Computed values

crystal	symmetry	case	functional	remark	net spin moment of the cell [μB]	largest spin moment on one atom [μB]
orthorhombic Rb2CdSn	Cmcm	neutral Rb interstitial, 32-atom host supercell	DFT (PBEsol)	doubtful	0.316	0.009
rhombohedral SnS2	R-3m	Rh replacing Sn (site 2 of 2), 1 in every 12 substituted	TM	-	1	0.160
cotunnite HfO2	-	Co replacing Hf, 25% Co doping	DD-r²SCANH	-	1	1.564
triclinic BiBr	P-1	Sn replacing Bi (site 1 of 4), 1 in every 16 substituted	r²SCAN+D3(BJ)	-	1	0.247